Calculated properties

crystal, space group, system, functional, result, observed
Ba2BiNiO6, R-3m, -, r2SCAN+U, density 7.14 g/cm³; energy above competing phases 42 meV/atom, -
BaOs2O6, I4122, -, DFT (r2SCAN), density 7.99 g/cm³; cohesive energy 5.55 eV/atom, -
CaOs2B2, I4/mmm, -, DFT-PBE, density 9.16 g/cm³; energy above competing phases 48 meV/atom; cohesive energy 6.49 eV/atom; states at Fermi level 0.61 per eV per atom, -
ErNi4Hg, F-43m, -, DFT-PBE, density 11.60 g/cm³; states at Fermi level 0.71 per eV per atom, -
CrTiO3, Cmmm, -, r2SCAN+U, density 4.49 g/cm³; energy above competing phases 98 meV/atom, -
DyScS3, R32, -, r2SCAN+rVV10, density 4.38 g/cm³; energy above competing phases 57 meV/atom, -
ScAg3, Pm-3m, -, DFT (r2SCAN), density 8.24 g/cm³; cohesive energy 3.22 eV/atom; states at Fermi level 0.68 per eV per atom, -
Cs2BaBr4, P-4, -, r2SCAN+rVV10, density 4.44 g/cm³; energy above competing phases 23 meV/atom; cohesive energy 3.64 eV/atom, Cs2BaBr4 (phase not stated): density = 4.4 g/cm³ (Eu-doped)
K4Se3, R-3m, -, r2SCAN+rVV10, density 2.74 g/cm³; energy above competing phases 38 meV/atom; cohesive energy 2.84 eV/atom, -
LiMgVO4, Cmcm, -, DFT-PBE, density 3.13 g/cm³; energy above competing phases -5 meV/atom; cohesive energy 5.53 eV/atom, -
GdMg3Rh3, R3c, -, DFT-PBE, density 6.96 g/cm³; energy above competing phases 199 meV/atom; cohesive energy 3.96 eV/atom; states at Fermi level 0.48 per eV per atom, -
Li2Y3CuSn3, Amm2, -, DFT (r2SCAN), density 5.63 g/cm³; cohesive energy 3.95 eV/atom; states at Fermi level 0.111 per eV per atom, -
Pt2SeBr2, I-4m2, -, r2SCAN+rVV10, density 8.60 g/cm³; energy above competing phases 10 meV/atom; cohesive energy 3.91 eV/atom, -
LaF3, P63/mmc, NM calculation, DFT (r2SCAN), density 5.92 g/cm³; cohesive energy 6.13 eV/atom, "LaF3 (P-3c1): density = 5.94 g/cm³ (given as specific gravity), cohesive energy = 6.13 eV per atom (heats of formation)"
La3Pt4Ge4, Immm, -, DFT (r2SCAN), density 10.40 g/cm³; energy above competing phases 42 meV/atom; cohesive energy 5.64 eV/atom; states at Fermi level 0.56 per eV per atom, -
hexagonal La2O3, -, -, DFT (r2SCAN), density 6.58 g/cm³; energy above competing phases -448 meV/atom; cohesive energy 6.96 eV/atom, "density = 6.51 g/cm³ (theoretical full density), cohesive energy = 6.98 eV per atom (atomization enthalpy at 298 K, from measured heats, thermochemical cycle)"